Computed values

At the transition-state theory on optB88-vdW//r2SCAN+rVV10 level, bis(ethylcyclopentadienyl)ruthenium adsorbed on a full inhibitor layer of methanesulfonic acid (bound by MeSO3H → CH3SO3* + ½ H2; 5.6 per nm²), less one molecule per cell, on clean TiN (100) facet (1.78 nm² cell, gas at 10 Pa) (remark: not checked against measurements; with estimated vibrations) shows a log10(equilibrium coverage) of the molecularly adsorbed species at 250 °C, as a fraction of sites and with reactions neglected of -5.0.

At the transition-state theory on optB88-vdW//r2SCAN+rVV10 level, ZrCl4 adsorbed on a full inhibitor layer of aniline (bound by aniline + OH* → C6H6N* + H2O; 4.2 per nm²) on a-HfO2 (6.7 OH/nm²) (1.19 nm² cell, gas at 10 Pa) (remark: not checked against measurements; one patch of a glass that a learned potential made; with estimated vibrations) shows a log10(equilibrium coverage) of the molecularly adsorbed species at 250 °C, as a fraction of sites and with reactions neglected of -7.9.

According to transition-state theory on rev-vdW-DF2//r2SCAN+rVV10, tricarbonyl(trimethylenemethane)ruthenium adsorbed on a full inhibitor layer of benzoic acid (bound by PhCOOH + OH* → C7H5O2* + H2O; 3.4 per nm²) on a-SiO2 (4.1 OH/nm²) (1.45 nm² cell, gas at 10 Pa) (remark: not checked against measurements; one patch of a glass that a learned potential made; the slab has a lower form; with estimated vibrations) has a log10(equilibrium coverage) of the molecularly adsorbed species at 250 °C, as a fraction of sites and with reactions neglected of -9.7.

According to transition-state theory on r2SCAN+rVV10, the reaction [C6H5S]* + Hf(NMe2)4 → NMe2* + [C6H5S]Hf(NMe2)3* (Hf(NMe2)4 = tetrakis(dimethylamido)hafnium) at a full inhibitor layer of benzenethiol (bound by PhSH → C6H5S* + ½ H2; 1.9 per nm²) on clean ruthenium (0001) surface (1.57 nm² cell, gas at 10 Pa) (remark: not checked against measurements; from a constrained structure, not a true saddle; with estimated vibrations) has a log10 of the forward prefactor in s⁻¹ at 250 °C, with the adsorbed state as the initial state of 8.6 and a lg(k/s⁻¹) for the reaction starting from the adsorbed state, 250 °C of -4.1.